Calculated properties

With DFT (r2SCAN), we obtain for K₂Pd₃F₁₂ (space group P1̄) a cell volume per atom of 14 Å³/atom.
With DFT (r2SCAN), we obtain for Cs6Cr5S8 (space group I4mm) a cell volume per atom of 30 Å³/atom.
With r2SCAN+U, we obtain for Sc₂Cr₂O₇ (space group C2/m) a cell volume per atom of 13 Å³/atom.
With DFT (r2SCAN), we obtain for Cs₂BaPuO₆ (space group Fm3̄m) a cell volume per atom of 20 Å³/atom.